* a-InGaZnO (In:Ga:Zn = 1:1:2), Zn atom (bonded to 4 O; 3.07 Å from the defect) at an O vacancy holding one H (charge -1; as H on metal; the missing O was bonded to 1 In, 1 Ga and 1 Zn; nearest metals Ga at 1.7 Å, In at 2.2 Å, Zn at 2.4 Å, Zn at 3.1 Å and Zn at 3.2 Å): HSE06 on r2SCAN geometries (remark: such values missed their lab check; a learned potential made the glass; it may ionize in a larger cell; metals trap two of the electrons, and in HSE06 such forms are almost never as stable as charge +1) ⁶⁷Zn quadrupolar coupling constant C_Q -29.7 MHz